Calculated properties

ligand redistribution Ta(CH3)3Br2(g) + Al(CH3)3(g) → Ta(CH3)4Br(g) + Al(CH3)2Br(g) by PW6B95-D3(BJ) on a saddle from the learned potential OrbMol-v2 (remark: not checked against measurements; DFT didn't confirm this saddle) => singlet transition-state energy without ZPE relative to the free reactants -43.3 kJ mol⁻¹
sinoite (disilicon dinitride oxide), chromium replacing silicon, charge +1, spin 1/2, about C1 symmetry, nucleus: N with 1 Cr at 1.75 Å and 2 Si at 1.77 Å, 1.75 Å from the atom with the most spin by HSE => a_iso(¹⁴N) -11.5 MHz, nitrogen-14 anisotropic hyperfine parameter (A∥ − a)/2 -5.70 MHz, ¹⁴N nuclear quadrupole coupling constant 0.44 MHz, electric field gradient asymmetry parameter 0.35, spin density integrated over the atom's Voronoi cell -0.100 electrons, s-orbital spin population in the atom's PAW sphere -0.005 electrons
rhombohedral barium metatitanate (space group R3m, no. 160), cadmium replacing barium, with the pure elements as reservoirs by rev-vdW-DF2 with HSE06 band edges (remark: not checked against measurements) => midgap formation energy 5.47 eV, q minimizing the formation energy E_f(q) at EF = Eg/2 above the VBM 0.00 e
the reaction Ir(cyclo[CCHCHCHCH])(cod)* → Ir(cod)* + cyclo[CCHCHCHCH]* on Ir(111), cod: 1,5-cyclooctadiene by harmonic transition-state theory on r²SCAN+rVV10//rev-vdW-DF2 (remark: the same calculation in rev-vdW-DF2 missed its lab check on barriers; an adsorbate's ring lies on the surface, and has nearly left its metal; the saddle has no imaginary mode on a rigid slab) => log10(k1/s⁻¹), forward step, T = 200 °C 6.4, log10(k1/s⁻¹), forward step, T = 300 °C 7.7, log10(k1/s⁻¹), forward step, T = 400 °C 8.5
Re (rhenium) (space group P6_3/mmc, no. 194), carbon at an interstitial site, most stable site, C next to 6 Re, C taken from CH4 with release of H2 by r²SCAN (remark: this method missed its lab check on heats of solution) => dissolution energy neglecting zero-point vibrations 1.49 eV, ZPE-corrected solution energy 0.95 eV
hydroxylated m-HfO2(-111) with 2.3 terminal OH, 2.3 bridging OH and 2.3 H2O per nm², C atom (in C5HF6O2; bonded to H and 2 C) of reacted hexafluoroacetylacetone (enol) (split into C5HF6O2 (on Hf) and H (on O)), coverage 0.76 per nm² by r²SCAN ΔSCF on r²SCAN+rVV10 geometries (remark: its lab check passed, but had no case like this; other products may be lower) => C 1s binding energy (referenced to the vacuum level of the adsorbate-free surface, calibrated to one measured line) 289.77 eV
elementary step MoOCl4(ads) + SiI3(ads) → MoOCl3(ads) + SiClI3(ads) on Si-terminated hexagonal MoSi2(10-11) by harmonic transition-state theory on RPBE//rev-vdW-DF2 (remark: the surface itself rearranges; an adsorbate has partly split; the path may rise further; only an estimate, as no saddle converged; further bonds break past the saddle) => log10 k_fwd (s⁻¹ per site, unit coverages) at 200 °C -3.1, log10 k_fwd (s⁻¹ per site, unit coverages) at 300 °C -0.3, log10 k_fwd (s⁻¹ per site, unit coverages) at 400 °C 1.6
amorphous InGaZnO4 surface with OH at an areal density of 6.9 nm⁻², Hf atom (in C6H17HfN2O; bonded to O and 2 N, and to 3 O of the surface) of the adsorbed product of the step O-Hf(NEtMe)3* + H2O → O-Hf(NEtMe)2(OH)* + HNEtMe (earlier: Hf(NEtMe)4 binds at O-H and loses NEtMe as HNEtMe), coverage 0.86 per nm² by r²SCAN ΔSCF on r²SCAN+rVV10 geometries (remark: its lab check passed, but had no case like this; one small patch, and a learned potential made the glass; the surface is metastable, as it has a lower form; its calibration, in a metal, may not carry over; the product may have lower forms; less sure for a transition metal in a compound) => Hf 4f7/2 binding energy (referenced to the vacuum level of the adsorbate-free surface, calibrated to one measured line) 20.42 eV
diamond (carbon), silicon-vacancy complex, net spin 1 μB at charge +1 and 2 μB at charge 0 by DD-r²SCAN (remark: such values missed their lab check) => classical (Franck-Condon) emission energy for radiative electron capture at charge +1 5.36 eV, optical ionization energy (vertical) for electron detrapping from charge 0 5.51 eV, Eem^vert (h⁺ capture, initial q = 0) 0.07 eV, E_opt (vertical), hole photoionization to the valence band from charge +1 0.22 eV
AlTiN2 (space group I4_1/amd, no. 141), bismuth replacing nitrogen, an ordered alloy by r²SCAN => Bader charge on Bi -1.46 e, local magnetic moment on Bi 0 μB, relaxation volume ΔV_rel 28.9 Å3, d_min(Bi-Al) 2.33 Å, d_min(Bi-Ti) 2.41 Å, d_min(Bi-N) 2.90 Å
Ru(0001), with a quarter layer of O in hcp hollows (2×2), after adsorbing 15.9 F per nm², removal of one surface atom as RuOF4(g), 1.01 nm² cell by r²SCAN+rVV10 (remark: not checked against measurements; a rebuilt layer, which a real surface needn't reach; an upper bound) => removal energy of the most easily removed site found, with surface species providing any ligands 2.88 eV
CoAl (space group Pm-3m), in uniaxial strain normal to (111), lateral lattice held by GGA-PBEsol => tensile stress (true) at 1.2% extension 4.49 GPa, tensile stress (true) at 3% extension 10.3 GPa, tensile stress (true) at 6% extension 18.1 GPa, tensile stress (true) at 9% extension 23.7 GPa, tensile stress (true) at 12% extension 27.7 GPa, tensile stress (true) at 15% extension 30.5 GPa
gas-phase reaction between WF6 and SiHCl yielding the insertion product W(SiHClF)F5 by ωB97X-D3(BJ) => product W-F distance for the bond that was broken 3.41 Å, residual W···F Mayer bond order in the product after cleavage of that bond 0.02, new W–Si bond length in the product 2.55 Å, Mayer bond order between the newly bonded W and Si atoms in the product 0.88, new Si–F bond length in the product 1.59 Å, Mayer bond order between the newly bonded Si and F atoms in the product 1.15
the reactant complex of the gas-phase protolysis SiCl3OH + H2O → SiCl2(OH)2 + HCl, singlet by ωB97X-D3(BJ) => distance between the Si and Cl atoms whose bond is broken in the reaction 2.04 Å, Mayer bond order (MBO) of the Si–Cl bond cleaved during the reaction 1.18, distance between the H and O atoms whose bond is broken in the reaction 0.97 Å, Mayer bond order (MBO) of the H–O bond cleaved during the reaction 0.98, Si–O distance (bond formed in the reaction) 3.40 Å, Si-O Mayer bond order (bond formed by the reaction) 0.05
hydrolysis of the Ge–Si bond in the SiGe cluster model Ge(SiH3)(OH)2-SiH3 by H2O in aqueous solution, 6 further explicit waters, in pure water, direct path with no adduct by ωB97M-V/C-PCM//B3LYP-D4 (remark: this method missed its lab check; ωB97M-V's barriers for Ge and SiGe are far above those from measured etch rates) => Gibbs free energy of activation ΔG‡ at 25 °C for the greatest climb from the reactants or any previously reached minimum 157.2 kJ mol⁻¹, common logarithm of the transition-state theory (TST) rate per bond per second in pure water at 25 °C -14.7
CH4 on alpha-cristobalite SiO2(101) bearing 4.9 surface Cl per nm², coverage 0.61 per nm², intact by r²SCAN+rVV10 => Bader charge on the adsorbate (net, positive for electron loss) 0.00 e, adsorption-induced vacuum level shift -0.03 eV